Calculated properties

r2SCAN+D4 gives trigonal GeSb4S4 in #164 a share of sunlight that a flat surface absorbs of 51 %, a plasmonic quality −ε1/ε2 at 633 nm of 0.00, a reflectance at 633 nm of 52 % and a contrast of the reflectance between polarisations at 633 nm of 14 points.